First-principles data

Task: estimate the r²SCAN result for orthorhombic Y2MoO6 (P212121).
Answer: net spin moment 0.00 μB/atom

Q: What does r²SCAN+U give for triclinic Li5Mn3Ti2O10 (P-1)?
A: The net spin moment is 0.00 μB/atom.

Task: estimate the r²SCAN result for SrN2 (I4/mmm).
Answer: net spin moment 0.00 μB/atom

Task: estimate the r²SCAN+rVV10 result for CsSmMnSe3 (Cmcm) (remark: 4f moments left out).
Answer: net spin moment 0.00 μB/atom

Task: estimate the r²SCAN result for hexagonal ordered Hf0.25Ti0.75 (P63/mmc).
Answer: net spin moment 0.00 μB/atom

Q: What does r²SCAN+rVV10 give for monoclinic OsVTe3 (P21/m)?
A: The net spin moment is 0.00 μB/atom.

Q: What does r²SCAN give for NaCl-type LaSe?
A: The net spin moment is 0.00 μB/atom.

Task: estimate the GGA-PBEsol result for hexagonal Ti5Ga4 (P63/mcm).
Answer: net spin moment 0.00 μB/atom